wurtzite AlN, Si-for-Al substitution adjacent to a Zn-for-Al substitution, charge +1, spin 1/2, about C1 symmetry, nucleus: N with 3 Al at 1.90 to 1.91 Å and 1 Zn at 2.22 Å, with the most spin by HSE06 -> isotropic ¹⁴N hyperfine coupling a 17.8 MHz, axial ¹⁴N hyperfine coupling b (A∥ = a + 2b) 29.5 MHz, quadrupole coupling eQVzz/h of ¹⁴N 5.37 MHz, field-gradient asymmetry η 0.02, net spin on the atom (in its Voronoi cell) 0.617 electrons, net s spin on the atom (in its PAW sphere) 0.014 electrons
h-BN (P63/mmc), Mg on B's site next to N on B's site, at the measured lattice, charge +2, spin 1/2, about C1 symmetry, nucleus: N with 3 B at 1.44 to 1.46 Å, 2.41 Å from the atom with the most spin by r2SCAN on HSE06 geometries (remark: in a test radical the isotropic part was over 25% off the all-electron value) -> isotropic ¹⁴N hyperfine coupling a 8.24 MHz, axial ¹⁴N hyperfine coupling b (A∥ = a + 2b) 3.02 MHz